Q: What does r²SCAN on r²SCAN+rVV10 geometries give for a free-standing (001) film of 6 cation layers cut from monoclinic (P21/c) Hf0.5Zr0.5O2 (Hf and Zr in alternate planes, 2×1 cell, bare, doped with 1 Y for Hf and 1 interstitial H per 53 Å² cell, dopants in the outermost cation layer at the face with the lower vacuum level before doping) (remark: not checked against measurements)?
A: The ΔE$_{sol}$ for host + bixbyite Y$_2$O$_3$ + H$_2$O → doped host + monoclinic HfO$_2$ is -1.591 eV per Y and the doping-induced change in the vacuum-level step (face with the higher undoped vacuum level minus face with the lower) is 0.72 eV.

Q: What does LDA on r²SCAN+rVV10 geometries give for a freestanding rutile-type TiO$_2$ (P42/mnm) nanosheet with (110) faces and a thickness of 6 cation layers (2×1 cell, bare, 2 Y and 1 V_O per 38 Å² cell with Y substituted for Ti, dopants in the outermost cation layer) (remark: not checked against measurements; includes a lasting rearrangement of the host)?
A: The solution energy (taking up bixbyite Y2O3 and giving off rutile TiO2) is 0.306 eV per Y and the change in E$_{vac}$(dopant side) − E$_{vac}$(far side) due to doping is -0.57 eV.

Task: estimate the one-shot HSE06 on r²SCAN+rVV10 orbitals and geometries result for a vacuum-separated ZrO$_2$ (111) slab containing 6 cation layers and constructed from the monoclinic structure (space group P21/c) (unpassivated, 49 Å² surface cell containing 2 Y_Zr and 1 oxygen vacancy, dopants mid-slab) (remark: not checked against measurements).
Answer: ΔE$_{sol}$ (host + bixbyite Y$_2$O$_3$ → doped host + monoclinic ZrO$_2$) 0.638 eV per Y